Task: estimate the r2SCAN-D4//ωB97X-D3(BJ) result for gas-phase ligand exchange between WCl$_6$ and SiH$_2$I$_2$ to form WCl$_5$I and SiH$_2$ClI (remark: not checked against measurements).
Answer: enthalpy of the singlet transition state relative to the separated reactants at 298 K 153.9 kJ/mol

Task: estimate the harmonic transition-state theory on RPBE//rev-vdW-DF2 result for the reaction SiH3CH3* → SiH2CH3* + H* on Si-terminated TaSi2(10-12) (remark: a reactant or product has no intact minimum).
Answer: log10(k$_{rev}$/s⁻¹) at 300 °C, per site at unit coverages 8.3

Task: estimate the r2SCAN ΔSCF on r2SCAN+rVV10 geometries result for a surface Zn atom (bonded to 3 O, and to O of the adsorbate; 1.7 Å below the adsorbate-free surface's top heavy atom) beside intact adsorbed RuO4 on clean amorphous InGaZnO$_4$ surface (coverage 0.86 per nm²) (remark: its lab check passed, but had no case like this; one small patch, and a learned potential made the glass; its calibration, in a metal, may not carry over).
Answer: Zn 2p3/2 binding energy (referenced to the vacuum level of the adsorbate-free surface, calibrated to one measured line) 1027.74 eV

Q: What does HSE06 on r2SCAN geometries give for an O atom (bonded to 2 In and 1 Ga; 3.99 Å from the defect) at interstitial H (charge +1; as a hydroxyl; nearest metals Zn at 2.3 Å, In at 2.5 Å, Zn at 2.6 Å, In at 2.6 Å and In at 2.8 Å) in amorphous InGaZnO_x (In/Ga/Zn molar ratio 2/2/1) (remark: such values missed their lab check; a learned potential made the glass)?
A: The oxygen-17 quadrupolar coupling C_Q is 5.28 MHz.

Q: What does r2SCAN meta-GGA give for a Ga atom (with a share of the trapped electrons; neighbours O at 1.87, 1.91 and 1.97 Å; nearest metal Ga at 2.43 Å; 1.85 Å from the defect) at an O vacancy holding one H (charge -1; as H on metal; the missing O was bonded to 3 Ga; nearest metals Ga at 1.6 Å, Ga at 1.8 Å, Ga at 2.1 Å, Ga at 3.4 Å and Ga at 3.4 Å) in amorphous Ga-Zn oxide (Ga:Zn = 5:1) (remark: not checked against measurements; a learned potential made the glass; metals trap two of the electrons, and in HSE06 such forms are almost never as stable as charge +1; without the cell's charged background, about 0.2 eV higher per unit of positive charge; with the core hole its sign may differ)?
A: The ΔE$_B$(Ga 1s, initial state) with respect to the pristine-film Ga average is -0.15 eV and the initial-state Ga 1s core-level binding energy shift relative to the same atom in the defect-free structure is -0.24 eV.

Task: estimate the RPBE on r2SCAN geometries result for $\mathrm{Ta_{Zr}}$ in zirconium nitride (Fm$\bar{3}$m, #225) (rich limits set by the pure elements or spontaneous vacancies, ignoring other compounds) (remark: not checked against measurements).
Answer: solution energy of Ta under Zr-rich conditions, relative to bulk Ta 1.28 eV and solution energy of Ta under N-rich conditions, relative to bulk Ta -0.69 eV

Task: estimate the ωB97M-V//ωB97X-D3(BJ) result for the gas-phase dissociative electron attachment e⁻ + TiEtCl2 → TiCl2 + C2H5⁻ (remark: not checked against measurements).
Answer: thermochemical onset at 0 K 2.55 eV

Task: estimate the r2SCAN meta-GGA result for a Zn atom (bonded to 4 O; 3.72 Å from the defect) at an O vacancy holding one H (charge -1; as H on metal; the missing O was bonded to 1 Ga and 3 Zn; nearest metals Ga at 1.7 Å, Zn at 2.0 Å, Zn at 2.7 Å, Zn at 3.1 Å and Zn at 3.2 Å) in amorphous InGaZnO_x (In/Ga/Zn molar ratio 1/3/6) (remark: not checked against measurements; a learned potential made the glass; it may ionize in a larger cell; metals trap two of the electrons, and in HSE06 such forms are almost never as stable as charge +1; without the cell's charged background, about 0.2 eV higher per unit of positive charge; with the core hole its sign may differ).
Answer: ΔE$_B$(Zn 1s, initial state) with respect to the pristine-film Zn average 0.43 eV and initial-state Zn 1s core-level binding energy shift relative to the same atom in the defect-free structure 0.06 eV

Task: estimate the r2SCAN on r2SCAN+rVV10 geometries result for a surface O atom (bonded to 2 Si; 2.8 Å below the adsorbate-free surface's top heavy atom) beside reacted hexafluorobutadiene (split into C5H3F5 (with CH3 from the slab, with no bond to the surface) and F (on Si)) on a-SiO$_2$ with CH$_3$ bonded to surface Si at 4.1 groups/nm² (coverage 0.69 per nm²) (remark: one small patch, and a learned potential made the glass; other products may be lower).
Answer: atoms-in-molecules (AIM) charge on O in the ground state -1.63 e and Q$_{Bader}$ of O (final state, incl. core-hole charge) -0.90 e

Q: What does HSE06 + one-dimensional multiphonon theory give for interstitial C in α-Al2O3 (R-3c) (net spin 0 μB at charge +2 and 1 μB at charge +1, in a metastable form at charge +2) (remark: the same atoms are lower as another defect; one charge is never the lowest (negative U); from an extrapolated curve; near or past the s-wave limit, so it only shows fast capture; such values missed their lab check badly, and real capture can be far faster)?
A: The direct nonradiative multiphonon electron capture cross section at T = 300 K, initial charge state +2 is 9.7e-14 cm², the direct nonradiative multiphonon electron capture cross section at T = 150 K, initial charge state +2 is 1.6e-13 cm², the direct nonradiative multiphonon electron capture cross section at T = 450 K, initial charge state +2 is 8e-14 cm², the direct multiphonon rate coefficient for electron capture at T = 300 K into the defect with initial charge q = +2 is 1.8e-06 cm³/s and the activation energy of the electron capture cross-section near 300 K, charge state +2 is -0.01 eV.

Q: What does r2SCAN meta-GGA give for N-doped Pca2₁ Hf$_{0.5}$Zr$_{0.5}$O$_2$ with N substituting on 3.12% of the anion sublattice and compensating O vacancies on 1.56% of O sites (stress-free, one quasi-random Hf16Zr16O61N2 cell, lowest unconstrained path found for polarization reversal in 32 formula units) (remark: not checked against measurements)?
A: The transition-state energy for polarization switching, relative to the initial polar state is 45.4 meV per formula unit.

Q: What does HSE06 hybrid DFT give for interstitial C near SiO$_2$ on the (0001) and (000-1) faces of 4H-SiC (2.2 Å into the amorphous SiO2 from interface 2, the C face, (000-1), of 4H-SiC against SiO2, bonded to 2 O + 1 Si at charge +2, bonded to 1 O + 2 Si at charge -2) (remark: one site in one model)?
A: The net spin polarization N↑ − N↓ in charge state 0 is 0.00 μ_B, the nearest-neighbour distance of the C atom (C–O), q = 0 is 1.209 Å and the intrinsic atomic orbital (IAO) partial charge of C in charge state 0 is -0.16 e.

Q: What does HSE06 hybrid DFT give for V_In with 2 added H near the a-Al$_2$O$_3$/a-In$_3$GaZn$_2$O$_8$ interface (2.3 Å into the amorphous In3GaZn2O8 from interface 1) (remark: one site in one model)?
A: The net spin polarization N↑ − N↓ in charge state 0 is 1 μ_B and the Hirshfeld spin moment of the O atom carrying the most spin, charge state 0 is 0.49 μ_B.

Task: estimate the transition-state theory on HSE06-D3(BJ)//r2SCAN+rVV10 result for the reaction MoO2Cl2 → MoO2Cl* + Cl* at a full inhibitor layer of trimethoxy(propyl)silane (bound by Si(nPr)(OMe)3 + H* → SiC5H13O2* + CH4O; 2.5 per nm²), less one molecule per cell, on amorphous HfO$_2$ surface with an OH density of 6.7 nm⁻² (1.19 nm² cell, gas at 10 Pa) (remark: not checked against measurements; from a constrained structure, not a true saddle; one patch of a glass that a learned potential made; the product can fall back, so it assumes a further step that takes 1 s; with estimated vibrations).
Answer: log10 of the net turnover frequency in s⁻¹ at 250 °C, neglecting competing reactions -1.5, log10 of the net turnover frequency in s⁻¹ at 400 °C, neglecting competing reactions -2.1 and log10 of the net turnover frequency in s⁻¹ at 550 °C, neglecting competing reactions -4.1

Task: estimate the r2SCAN + Boltzmann transport with a constant mean free path result for Rb$_2$Zn$_5$Sb$_4$ (Cmcm, #63) (r2SCAN structure, axes b < a < c) (remark: not checked against measurements; without dispersion, so weakly bound layers or chains may lie too far apart; its Fermi surface is small, so slight doping could change this greatly; it has a gap, or nearly one, in some functional, so may be no metal).
Answer: three-axis-averaged transverse orbital Δρ/ρ(0) at Bℓ = 100 T nm (ℓ the mean free path) 5.6 %, three-axis-averaged transverse orbital Δρ/ρ(0) at Bℓ = 1000 T nm (ℓ the mean free path) 270 %, orbital contribution to the longitudinal magnetoresistance at Bλ = 100 T nm, averaged over x, y and z 0.32 % and orbital contribution to the longitudinal magnetoresistance at Bλ = 1000 T nm, averaged over x, y and z 1.9 %

Task: estimate the RPBE result for a single Mo adatom on the W(110) surface (unreacted with the surface) (remark: the same calculation in r2SCAN+rVV10 missed its lab check).
Answer: −E$_{ads}$, relative to the free atom (positive for stable adsorption) 5.05 eV